First-principles data

Calculations on S_O in monoclinic hafnium dioxide (P21/c) (threefold O site, neutral, S relaxed off the site) with DFT (r2SCAN) yield a shortest S–Hf distance among the neighbors of S and of its initial site of 2.36 Å, a stretching constant k(S–Hf) for the nearest Hf among atoms neighboring S or its starting site of 12.1 eV/Å², a 2nd shortest S–Hf distance, counting neighbors of S and of its unrelaxed position of 2.36 Å, a S–Hf stretching force constant for the 2nd nearest Hf atom among the neighbors of S and of its initial site of 11.2 eV/Å², a S–Hf distance for the 3rd nearest Hf atom among the neighbors of S and of its initial site of 2.53 Å and a stretching constant k(S–Hf) for the 3rd nearest Hf among atoms neighboring S or its starting site of 5.3 eV/Å².